DD-RSH-CAM predicts that Au on Ge's site in alpha-GeTe in R3m has a distance from the Au atom to its nearest neighbour, Te (charge -1) of 2.79 Å and a displacement of the Au atom from the lattice site (charge -1) of 0.30 Å.